DFT results

Within PBEsol, a neutral silicon-on-titanium antisite (SiTi) (11-fold site) in Ti5Ge2Si (Fmmm) (32-atom cell, from the pure elements) is found to have a formation energy of 1.28 eV.
A sulfur atom occupying an oxygen lattice site (SO) in Ba2YSnO6 (Fm-3m) (1 in 18) was studied in HSE03, where its average DOS within approximately ±0.4 eV of the Fermi level equals 0.107 states/eV per atom.
A lead atom occupying an indium lattice site (PbIn) (12-fold site) in LaFeIn5 (P4/mmm) (1 in 20) was studied in PBEsol+DMFT (remark: not the ground state), where its maximum PM-phase persistent d-shell moment equals 1.496 μB and its instantaneous d-shell moment (maximum over sites) equals 2.191 μB.
Within r2SCAN, the (010) surface plane of Y2PdAuAl4 (Amm2) (8.7 Å film) is found to have a mean NN distance of 2.680 angstrom, a slab thickness d between the centres of the outermost atoms of 6.736 angstrom and a minimum distance between any two atoms of 2.562 angstrom.
Within HSEsol, the (101) surface of MnRh2Al3 (P4/mmm) (11.2 Å film) is found to have an average DOS within approximately ±0.2 eV of the Fermi level of 0.261 states/eV per atom, a spin polarisation near the Fermi level of 10.22 % and a maximum spin magnetic moment on a single atom of 3.754 μB.
Within MACE-MPA-0 (machine-learned potential), the (10-10) surface plane of CdSnCl6 (R-3) (9.0 Å film) is found to have a surface energy per unit area of 0.04 J m⁻².
Re substituting for Mo in MoPt3 (P4/mmm) (1 in 9) was studied in PBEsol, where its average DOS within approximately ±0.4 eV of the Fermi level equals 0.801 states/eV per atom.
Br substituting for S in Sc2InS (R-3m) (1 in 7) was studied in r2SCAN+D3(BJ), where its average DOS within approximately ±0.4 eV of the Fermi level equals 0.455 states/eV per atom.